{"compound": "oxygen interstitial near the heterointerface of an amorphous SiO2 film on amorphous InGaZnO4", "system": "6.2 Å inside amorphous InGaZnO4 from interface 2, coordinated by 1 In, 1 O and 1 Zn in the +2 charge state and by 2 Ga, 1 In and 1 Zn in the -2 state", "method": "HSE06", "remark": "one site in one model; shallow levels aren't counted; includes a wider rearrangement of the stack; the defect moves or rebonds away from this site; its depth differs with its charge", "stable charge with the Fermi level at the VBM of amorphous InGaZnO4 [e]": 2, "stable charge with the Fermi level at the CBM of amorphous InGaZnO4 [e]": -2}
{"compound": "vacant O site with 2 N occupying 2 adjacent O sites, near the amorphous Al2O3/amorphous InGaZnO4 interface", "system": "in the amorphous Al2O3, 0.4 Å away from interface 2", "method": "HSE06", "remark": "one site in one model; shallow levels aren't counted; a nearby site is lower; a lower state of another sort isn't counted; the defect moves or rebonds away from this site; includes a wider rearrangement of the stack", "stable charge with the Fermi level at the VBM of amorphous InGaZnO4 [e]": 4, "stable charge with the Fermi level at the CBM of amorphous InGaZnO4 [e]": 2}
{"compound": "an O vacancy near the interface of amorphous HfO2 on amorphous InGaZnO4", "system": "4.1 Å into the amorphous InGaZnO4 from interface 2, at a site bonded to 1 Ga + 3 In", "method": "TASK", "remark": "one site in one model; shallow levels aren't counted; the defect moves or rebonds away from this site; a nearby site is lower; a lower state of another sort isn't counted; a lower structure may be missing", "stable charge with the Fermi level at the VBM of amorphous InGaZnO4 [e]": 2, "stable charge with the Fermi level at the CBM of amorphous InGaZnO4 [e]": 0.00}